Calculated properties

Crystal & Symmetry & System & Functional & Remark & Result \\
\hline
MoNbN & P4/nmm & under biaxial strain of -2% in the (001) plane & HSE06 & - & average volume per atom 11.9 Å^3/atom \\
MgBa$_5$S$_6$ & C2/m & - & WC & - & calculated band-gap energy 2.02 eV \\
BaCaO2 & P4/mmm & - & r²SCAN & - & calculated band-gap energy 2.49 eV \\
In$_4$P$_3$Bi & Amm2 & with the lattice vectors of In$_4$As$_3$Bi & PBEsol & without LO-TO splitting & highest phonon wavenumber at q = 0 (without LO–TO splitting) 272 cm-1 \\
Sb$_3$O$_4$Br & P4/mmm & - & PBEsol & - & absorption edge at α = 10 μm⁻¹ 2.434 eV; reflectance at 589 nm 29.18 %; index of refraction n for 589 nm light 3.340; extinction coefficient at 589 nm 0.176; index of refraction n for 193 nm light 1.819; extinction coefficient at 193 nm 2.001 \\
PbBiVO5 & P-1 & at 7.5 GPa & r²SCAN & - & low-frequency dielectric constant 28.7 \\
Zn$_2$Sc & P6/mmm & - & r²SCAN & - & formation energy from the elements -0.42 eV atom⁻¹ \\
PbSi$_5$ & C2/m & - & r²SCAN & without LO-TO splitting & highest phonon wavenumber at q = 0 (without LO–TO splitting) 499 cm-1 \\
Fe$_3$S$_4$ & Fd-3m & pressure: 5 GPa & PBEsol & doubtful & lowest ω$_{opt}$(Γ) (< 0 if imaginary) -89.86 cm-1 \\
Nb$_2$TaC$_2$ & R-3m & - & PBEsol & - & lowest ω$_{opt}$(Γ) (< 0 if imaginary) 134.6 cm-1; phonon resistivity ρ$_{ph}$ perpendicular to c at T = 300 K 18.91 uOhm cm; phonon resistivity ρ$_{ph}$ parallel to c at T = 300 K 11.95 uOhm cm; EPC constant λ 0.384; electronic mean free path ℓ at 300 K 8.426 nm \\
TaRh2Al3 & P4mm & on the lattice of TaAg2Al3 & r²SCAN & doubtful: a control may not isolate what it is meant to, or may not be quite as described & electronic DOS in a window of about ±0.2 eV centered on the Fermi energy 0.430 states/eV per atom; direction-averaged Drude plasma frequency 3.996 eV; basal-plane Drude plasma energy ħω_p 3.912 eV; Drude plasma frequency for light polarized along c 4.159 eV; mean ρ$_0$ × λ over crystal directions 16.52 10⁻¹⁶ Ω m²; basal-plane ρλ 16.07 10⁻¹⁶ Ω m² \\
Sc$_2$S$_3$ & C2/c & - & PET-OMat-S+D3(BJ) (machine-learned potential) & - & mean κ$_{lat}$ (T = 300 K) 5.864 W m⁻¹ K⁻¹; isotropic average of the lattice thermal conductivity tensor at 300 K in the absence of isotopic disorder 5.886 W m⁻¹ K⁻¹ \\